Simulation summary

[r²SCAN+U] orthorhombic Sr3LaMn2O8 in Amm2, No. 38: dNN(Mn–O) = 1.92 Å, dNN(La–O) = 2.40 Å, dNN(Sr–O) = 2.45 Å
[r²SCAN+rVV10] orthorhombic YAuGeTe3 in Cmcm, No. 63: dNN(Au–Te) = 2.78 Å, dNN(Au–Ge) = 2.91 Å, dNN(Y–Te) = 3.08 Å